The bound O–vacancy pair, with the vacancy on the Si site, in NiSi (space group Pnma, No. 62) (O with 1 Si and 3 Ni neighbors) was studied in r2SCAN meta-GGA (remark: rough, from a coarse k-mesh), where its defect relaxation volume equals 1.8 Å³. La_Hf–La_Hf in HfO2 (space group Pca2_1, No. 29) (charge -1, spin 1/2, about C1 symmetry, nucleus: O with 3 Hf at 2.13 to 2.23 Å and 1 O at 2.25 Å, with the most spin) was studied in HSE06 hybrid DFT (remark: this charge is never the stable one; the defect's images may have set the spin's place; the electron may be partly the host's own), where its isotropic ¹⁷O hyperfine constant A_iso equals -60.4 MHz, its electron–nuclear dipolar coupling constant T for ¹⁷O (A∥ = A_iso + 2T) equals -85.4 MHz, its e²qQ/h for ¹⁷O equals -7.94 MHz, its asymmetry parameter of the electric-field-gradient (EFG) tensor equals 0.09, its Voronoi atomic spin population ρ equals 0.531 electrons and its s-projected spin magnetization within the atom's PAW sphere equals 0.011 electrons. the reaction 6 AlH3(N(CH3)3)(g) + 1/2 [ScCl3]2(g) → Al3Sc(s) + 3 AlCl(g) + 6 N(CH3)3(g) + 9 H2(g) was studied in CCSD(T) with measured sublimation enthalpies and rev-vdW-DF2's formation energy of the solid, where its reaction enthalpy at 298 K equals 5.51 eV. W substituting for Al at the Σ5 (310)[001] symmetric tilt grain boundary in θ-CuAl2 (one solute atom per 0.91 nm²) was studied in r2SCAN meta-GGA (remark: not checked against measurements), where its Rice-Wang strengthening energy per solute atom (positive = strengthening, negative = embrittling), solute left at its as-cleaved site equals 1.08 eV, its solute-induced change in work of separation, without solute migration to a more stable surface site equals 0.19 J/m^2 and its FS segregation energy of the solute from a substitutional site in bulk CuAl2, solute remaining at the site exposed by cleavage (negative = bound) equals 0.53 eV. Within r2SCAN meta-GGA, Sc_Ga–N_i in wurtzite GaN (charge -1, atom: Ga with 5 N at 1.96 to 2.17 Å, 2.2 Å from the defect) is found to have a Ga Bader charge q (ground state) of 1.67 e and a Bader charge difference Δq of Ga (defective minus pristine crystal) of 0.06 e. Within HSE06-D3(BJ)//r2SCAN+rVV10, the etch step (*N)2(*NH)SiF + FNO(g) → (*N)2SiF2 + *NH(NO) (FNO breaking the Si-N back bond (to *NH)) on β-Si3N4(0001) with 6.0 × 10¹⁴ F/cm² and 6.0 × 10¹⁴ NH/cm² (A_cell = 1.50 nm²) (remark: r2SCAN+rVV10 missed its lab check on barriers; a lower path may exist) is found to have an activation energy from the adsorbed state of 1.39 eV, an energy of the transition state with respect to the infinitely separated reactants of 1.13 eV, an E_a (reverse) of 0.37 eV and an overall barrier height (largest energy of any state relative to any preceding state) of 1.39 eV. Sc_Hf–Va_O in ordered Hf0.5Zr0.5O2 (space group Pc, No. 7) (at an O site coordinated by 2 Hf and 2 Zr (mean distance 2.19 Å), magnetic moment 1 μB in charge state 0 and 0 μB in charge state -1, metastable configuration in charge state 0) was studied in r2SCAN meta-GGA (remark: the host also self-traps holes; such values missed their lab check), where its emission FWHM at 0 K for hole capture in charge state -1 equals 0.48 eV. Sr/Nb co-doped tetragonal HfO2 (P42/nmc) with 6.25% Sr and 12.5% Nb on the cation sites (no applied stress, one SQS realization with cell contents Hf26Nb4Sr2O64) was studied in r2SCAN meta-GGA (remark: the same calculation in r2SCAN+rVV10 missed its lab check; the tetragonal cell is distorted, and is tetragonal only on average), where its relative energy (polar Pca2_1 phase = 0) equals 18.0 meV per formula unit. Within ωB97X-D3(BJ), the transition state of the gas-phase silylation Ni(Me-amd)2 + Si2H6 → Ni(Me-amd)(SiH3) + SiH3N(C(CH3)(NCH3))(CH3) (triplet path; Me-amd: N,N'-dimethylacetamidinate) is found to have a r(Ni–N) for the bond being broken of 2.08 angstrom, a Ni-N Mayer bond order (breaking bond) of 0.44, a length of the breaking Si–Si bond of 2.43 angstrom, a Mayer bond index of the cleaving Si–Si bond of 0.74, a r_Ni–Si (forming bond) of 2.75 angstrom and a Mayer bond order between the bond-forming Ni and Si atoms of 0.25. Within rev-vdW-DF2, the band of the Mo-C stretch of C bonded to Mo and O (one mode per cell) at the reacting site after the step Mo(CO)6 → Mo(CO)5* + CO* on pristine Cu(111) (0.9 nm² per periodic cell) (remark: such values missed their lab check in r2SCAN+rVV10; the product may have lower forms) is found to have a harmonic vibrational frequency of 396 cm^-1. The point defect Si_In in bixbyite In2O3 (space group Ia-3, No. 206) (In(S6) site, q = +1) was studied in PBEsol (partly with r2SCAN force constants) + T-matrix (remark: not checked against measurements; the defect's scattering is probably a little low; a charged defect's resonance can depend on the cell's size), where its f_res,min from the phonon scattering phase shifts, sharp or broad resonance equals 4.5 THz. A random distribution of Si on the Y sublattice of YSi (space group Cmcm, No. 63) (c = 6.2/100 per lattice site, or 12% relative to Y sites only) was studied in DFT (PBEsol) (remark: many defects may have changed form on relaxing), where its calculated density equals 4.37 g/cm^3 and its relative volume difference from the pristine crystal with the same number of sites (uncertain by 0.5 percentage points or more) equals -1.3 %.